DFT results

With HSE06, we obtain for orthorhombic AsLa2Pd in Cmcm (remark: doubtful: it includes the strain energy of another functional's geometry) an energy of formation of -1.34 eV per atom.
Calculations on monoclinic Br2Po2Th in C2/m with PBEsol yield an energy of formation of -1.20 eV per atom.
Calculations on trigonal BaCaIrZn6 in P3m1 with BLYP (remark: doubtful: it includes the strain energy of another functional's geometry) yield an energy of formation of -0.30 eV per atom.
Calculations on rhombohedral Al2As5Ga3InP in R3 with PBEsol yield an energy of formation of -0.32 eV per atom.